Task: estimate the LDA result for the (001) facet of ε-FeSi-type NiSi (11.2 Å film) (remark: doubtful: it includes the strain energy of another functional's geometry).
Answer: surface energy 1.33 J/m2